Computed values

| compound | space group | theory | density of electronic states at εF [per eV per atom] |
|---|---|---|---|
| monoclinic calcium gold nitride Ca6Au2N | P2_1/c | r2SCAN | 0.44 |
| monoclinic Au7Ga3Sn intermetallic | C2/m | r2SCAN | 0.30 |
| hexagonal Re3Tc intermetallic | P6_3/mmc | r2SCAN | 0.78 |
| orthorhombic SrPdTl2 intermetallic | Cmcm | r2SCAN | 0.53 |
| Na3PdAs3 | C2/m | r2SCAN | 0.30 |
| SrMg2In6 | Immm | r2SCAN | 0.32 |
| orthorhombic yttrium germanide YGe2 | Cmmm | r2SCAN | 0.28 |
| tetragonal Ti3CoZn2 intermetallic | P4/mmm | r2SCAN | 0.50 |
| MnP-type MoAs | Pnma | r2SCAN | 0.51 |
| tetragonal Ca5MgCu intermetallic | P4/mmm | r2SCAN | 0.96 |
| D1a WNi4 | - | r2SCAN | 0.87 |
| orthorhombic CaAgGa intermetallic | Pnma | r2SCAN | 0.44 |
| rhombohedral strontium gallium nitride Sr6Ga5N | R-3c | r2SCAN | 0.59 |
| D024 ZrPt3 | P6_3/mmc | r2SCAN | 0.11 |
| monoclinic yttrium magnesium rhodium silicide YMgRhSi2 | C2/m | r2SCAN | 0.41 |
| Mg5Bi | R32 | r2SCAN | 0.50 |
| tetragonal gadolinium molybdenum carbide GdMo4C4 | I4/m | r2SCAN | 0.51 |
| LaAg3 | P63/mmc | r2SCAN | 0.56 |
| rhombohedral barium iron iridium oxide Ba2FeIr3O12 | R-3m | r2SCAN | 0.23 |
| LaPd4As3 | P4/mmm | r2SCAN | 0.47 |
| monoclinic Ti2VPd8 intermetallic | C2/m | r2SCAN | 0.57 |
| MgPtAgIn | F-43m | r2SCAN | 0.28 |
| tetragonal Mg4NiCu intermetallic | P4/mcc | r2SCAN | 0.41 |
| orthorhombic CrNiRh intermetallic | Imm2 | r2SCAN | 0.88 |
| cubic U3Au3Sn4 intermetallic | I-43d | r2SCAN | 0.59 |
| hexagonal vanadium zinc gallium nitride V4ZnGaN2 | P-6m2 | r2SCAN | 0.49 |
| V5Ru2 | C2/m | r2SCAN | 0.61 |
| orthorhombic ScCd7 intermetallic | Cmcm | r2SCAN | 0.42 |
| HfTiZn | P4/nmm | r2SCAN | 0.88 |
| tetragonal ErRh2B2C | I4/mmm | r2SCAN | 0.33 |
| tetragonal Cr2RuPt9 intermetallic | P4/mmm | r2SCAN | 1.23 |
| orthorhombic Sr2NiPt intermetallic | Amm2 | r2SCAN | 0.52 |